Computed values

compound  symmetry  system  method  phonon frequency below which 50% of the heat is carried [1/cm]  phonon frequency below which 90% of the heat is carried [1/cm]
W₂BaO₆  C2/m, No. 12  at 600 K  r2SCAN+U  52  312
kappa-aluminum oxide  -  at 600 K  DFT-r2SCAN  110  393